Computed values

strontium-doped Hf₀.₅Zr₀.₅O₂ in the polar Pca2_1 phase, Sr on 3.12% of cation sites with compensating V_O on 1.56% of O sites, coherently strained (001) film, -1% biaxial, disorder represented by one Zr₁₆Hf₁₅SrO₆₃ quasirandom cell, single ferroelectric domain, 1-axis long, 3-axis parallel to the fluorite-referenced polarization by r²SCAN (remark: not checked against measurements) => piezoelectric modulus d33,f of a laterally clamped film along the surface normal -2.65 pm/V
Lu-substituted wurtzite Ga₀.₇₅Sc₀.₂₅N (4.17% cation-site substitution), 0 GPa, Ga₃₄Sc₁₂Lu₂N₄₈ quasirandom supercell, single configuration by HSE (remark: not checked against measurements) => kt^2 8.4 %
the aqueous equilibrium [Ce(H2O)8]³⁺ ⇌ [Ce(OH)(H2O)7]²⁺ + H⁺ by LC-ωPBE-D3(BJ)/SMD//B3LYP-D4 with no outer waters and a literature proton hydration energy (remark: the same calculation in ωB97M-V/SMD missed its lab check; the method's mean absolute error on like measurements is 4.1 log units) => pKa (25 °C) 9.7
the gas-phase ion-pair formation e⁻ + RuClBr → RuCl⁺ + Br⁻ + e⁻ by PBE0-D3(BJ)//ωB97X-D3(BJ) (remark: not checked against measurements) => 0 K thermochemical threshold energy 8.35 eV
N dopant at the O site of amorphous Ga-Zn-O with cation ratio Ga:Zn = 2:1, in place of an O atom that had two Ga neighbors at 1.84 and 1.88 Å and one Zn neighbor at 1.96 Å by r²SCAN (remark: a learned potential made the glass; not checked against measurements, and a related check on crystals missed; a single hole may be bound too weakly; one site in one model) => effective Hubbard correlation energy U of the defect 0.05 eV
c-Si, N-vacancy complex, charge 0, spin 1/2, about Cs symmetry, nucleus: Si with 4 Si at 2.35 to 2.37 Å, 3.82 Å from the atom with the most spin, mean of 2 alike by DD-PBE0 on HSE06 geometries (remark: the isotropic part lacks core polarization) => isotropic hyperfine constant a(²⁹Si) -27.5 MHz, anisotropic ²⁹Si hyperfine constant b (A∥ = a + 2b) -4.57 MHz
clean Ru(0001), reaction Ru(EtCp)2 → C14H17Ru* + H* (by C-H scission; Ru(EtCp)2 = bis(ethylcyclopentadienyl)ruthenium) at a full inhibitor layer of CF3COOH (bound by CF3COOH → C2O2F3* + ½ H2; 6.3 per nm²), 1.57 nm² supercell, gas pressure 10 Pa by transition-state theory on r2SCAN+rVV10 (remark: not checked against measurements; from a constrained structure, not a true saddle; the final products' energy is unknown; the inhibitors move aside, over an unknown barrier; with estimated vibrations) => log10 of the net turnover frequency in s⁻¹ at 150 °C, neglecting competing reactions -39.3, log10 of the net turnover frequency in s⁻¹ at 250 °C, neglecting competing reactions -32.1, log10 of the net turnover frequency in s⁻¹ at 350 °C, neglecting competing reactions -27.1
Cu (fcc) sigma-9 (221)[11̄0] symmetric tilt boundary containing Au, solute coverage of one atom per 0.77 nm² by r²SCAN (remark: not checked against measurements) => free-surface segregation energy, ΔE_seg^FS, relative to substitutional solute in bulk Cu, with the solute where cleavage leaves it (negative = segregation favored) -0.55 eV
substitutional Si on the Ru sublattice at the Σ9 (221)/[11̄0] STGB in CsCl-type RuAl, on a Ru site at a distance of 1.6 Å from the grain boundary plane, 1 solute atom per 0.80 nm² of boundary by r²SCAN (remark: not checked against measurements; the solute relaxes over 1 Å off that site) => solute segregation energy, referenced to a substitutional site in bulk RuAl (negative values favour segregation) -1.10 eV
dissociative electron attachment to gas-phase As(SiH₃) giving SiH₃⁻ and As by B2GP-PLYP-D3(BJ)//ωB97X-D3(BJ) (remark: not checked against measurements) => 0 K thermochemical threshold energy 1.16 eV
(100) twin grain boundary of β-Ga₂O₃ by r²SCAN => nearest-neighbour Ga–Ga distance 3.04 Å, shortest Ga–O separation 1.83 Å, nearest-neighbour O–O distance 2.61 Å
amorphous Al2O3 with 7.2 OH per nm², carrying the product of O-H* + Ru(tmm)(CO)3 → O-Ru(CO)3(tmm·H)*, reaction Ru(CO)3(tmm·H)* + H2 → Ru(CO)2(tmm·H)(H2)* + CO, 1.11 nm² cell by r2SCAN+rVV10 (remark: not checked against measurements; a higher saddle may lie on the way; a lower path may exist; one patch of a glass that a learned potential made; the ligand could probably leave far faster unaided; the precursor's own reaction is doubtful; the saddle covers only part of the step; the saddle may be that of another motion; the slab has a lower form) => activation energy from the adsorbed state 1.52 eV, TS energy relative to separated reactants 1.40 eV